Calculated properties

formula; symmetry; case; theory; remark; specific surface energy [J/m^2]
perovskite CaTiO3; #62; (100)-oriented surface, 5.4 Å slab; rigid-ion Morse (force field); -; 1.53
HfTiC; R3m; (11-20) surface, 4.7 Å film; vdW-DF-C09; -; 3.27
orthorhombic W3GeSi5; #42; (010)-oriented surface, 20.5 Å slab; MACE-MPA-0 (machine-learned potential); -; 2.00
tetragonal Ru2ZnSi; #123; (110)-oriented surface, 8.2 Å slab; RPBE; doubtful: it includes the strain energy of another functional's geometry; 1.62
cubic HfOS; #198; (001)-oriented surface, 5.6 Å slab; LDA; doubtful: it includes the strain energy of another functional's geometry; 1.58
Fe4B3; C2/c; (001) surface, 7.5 Å film; PET-OMat-S (machine-learned potential); -; 3.36
cubic PdSi; #198; (001)-oriented surface, 7.3 Å slab; MACE-MPA-0 (machine-learned potential); -; 0.74
monoclinic AlGa3As4; #8; (010)-oriented surface, 4.0 Å slab; LDA; -; 0.66
nisbite (NiSb2); -; (010)-oriented surface, 12.8 Å slab; r²SCAN; doubtful: it includes the strain energy of another functional's geometry; 0.85
ZrTaC2; P4/mmm; (110) surface, 9.1 Å film; PBE; doubtful: it includes the strain energy of another functional's geometry; 1.41
monoclinic NiCu; #12; (100)-oriented surface, 4.0 Å slab; MEAM (force field); -; 1.32
Hf3NbC4; R-3m; (11-20) surface, 6.5 Å film; r²SCAN; doubtful: it includes the strain energy of another functional's geometry; 3.58